Simulation summary

When AsBi3F4O4 (P1) is calculated with r²SCAN+D3(BJ)-ATM, the energy of formation is -1.83 eV per atom.
We ran PBEsol on AlPt4Ti (Cmmm) ((001)-plane biaxial strain: +3%) and found that its volume is 15.0 Å³ per atom.
When Al3As6Ga4P (R3m) is calculated with r2SCAN, the density is 4.439 g/cm³, the mean distance to the nearest neighbour is 2.434 Å, the lattice constant a is 3.990 Å, the lattice constant c is 68.41 Å and the mean distance from the Ga site to its 4 nearest neighbours is 2.445 Å.
We ran MACE-MPA-0 (machine-learned potential) on LuSbS (I4/mmm) and found that its energy of formation is -1.19 eV per atom.
When BaCu2Se2 (I4/mmm) is calculated with PBEsol, the energy of formation is -0.90 eV per atom.
We ran HSE06 on C3N6Sc2 (R-3c) and found that its calculated band gap is 4.71 eV.
When HgMg4Se2Te3 (Imm2) is calculated with MACE-MPA-0 (machine-learned potential), the energy of formation is -0.88 eV per atom.
When Pt3TeSSe4 (P3m1) is calculated with HSE06+D3(BJ) (remark: doubtful: it relaxed to a cell whose proportions differ from the given one's by over 8%), the volume is 19.2 Å³ per atom.
When Zr2SnS5Se (P3m1) is calculated with rVV10, the calculated band gap is 0.44 eV.
When CCaCsFO3 (P-6m2) is calculated with TASK, the mean electron mass is 1.37 electron masses.
When BaCoS2O8 (C2/m) is calculated with PET-OMat-S (machine-learned potential), the lowest optical phonon at the zone centre (negative if imaginary) is 46.29 cm⁻¹.
We ran HSE06+D3(BJ) on BiIn2ScTe6 (Cm) and found that its mean electron mass is 0.20 electron masses.
When BeCdPbS4Zn (I-4) is calculated with HSE06, the density is 4.873 g/cm³, the mean distance to the nearest neighbour is 2.296 Å, the lattice constant a is 5.936 Å, the lattice constant c is 10.10 Å, the mean distance from Zn to its 4 nearest neighbours is 2.374 Å and the mean distance from Cd to its 4 nearest neighbours is 2.571 Å.
When tetragonal CHN (I4mm) (at 3 GPa) is calculated with r²SCAN+D3(BJ), the volume is 10.3 Å³ per atom.
We ran vdW-DF3-opt1 on SnTi3 (Pm-3m) (uniaxial [111] strain of +1%) and found that its volume is 17.5 Å³ per atom.
When PtS6SnTi (R3) ((0001)-plane biaxial strain: +1.2%) is calculated with SevenNet-0+D3(BJ) (machine-learned potential) (remark: doubtful: it relaxed to a cell whose proportions differ from the given one's by over 8%), the volume is 19.2 Å³ per atom.
When KCdSbI5Br (P1) is calculated with PBEsol, the calculated smallest direct gap is 2.413 eV.
When Li5Pd (P-62m) is calculated with HSE03, the lowest optical phonon at the zone centre (negative if imaginary) is 120.6 cm⁻¹.
We ran HSE06 on CuNi (Pm-3m) and found that its volume is 11.5 Å³ per atom.
When CdCsF6Sc (P312) is calculated with PET-MAD-S 1.6 (machine-learned potential) (remark: without LO-TO splitting), the top optical phonon is 482 cm⁻¹.
When Na2SrSnBr6 (R3) is calculated with r²SCAN+rVV10+SOC, the volume is 32.3 Å³ per atom.
We ran SevenNet-0 (machine-learned potential) on Mo2Ru4SiTi5 (I4/mmm) and found that its bulk modulus is 202 GPa.
When FGeSr (R-3m) is calculated with r2SCAN (remark: without LO-TO splitting), the top optical phonon is 281 cm⁻¹.
When Mo5Nb (Cmmm) (with the lattice vectors of VMo5) is calculated with PBEsol, the density of states within about 0.2 eV of the Fermi level is 0.515 states/eV per atom, the Drude plasma energy (mean over directions) is 8.075 eV and the resistivity times mean free path, ρλ (mean over directions) is 6.839 10⁻¹⁶ Ω m².